Simulation summary

InGa2NAs2 in P3m1
functional: PET-OMat-S (machine-learned potential)
bulk modulus K: 63 GPa

Cs2NaFeF6 in Fm-3m
functional: r²SCAN
bulk modulus K: 43 GPa

ZrTa2Fe3 in P4/mmm
functional: EAM (force field)
bulk modulus K: 153 GPa

NaNCO in Cmcm, on the lattice of AgNCO
functional: rVV10
bulk modulus K: 20 GPa